Benchmark for scheelite CeGeO4

Lattice constant a
- calculated, DFT (PBEsol): 5.068 Å
- lab: 5.05 Å (scheelite type)
- lab: 5.045 Å (scheelite)

Lattice constant c
- calculated, DFT (PBEsol): 11.14 Å
- lab: 11.167 Å (scheelite type)
- lab: 11.17 Å (scheelite type)